compound, system, functional, remark, nuclear quadrupole coupling constant C_Q of ⁶⁷Zn [MHz]
amorphous InGaZnO4 (cooled at 3 K/ps), "Zn atom (bonded to 4 O at 1.93 to 1.96 Å), defect-free, quenched sample 1", LAK on r2SCAN geometries, "such values missed their lab check; a learned potential made the glass; the sign means little, as η is near 1", -14.3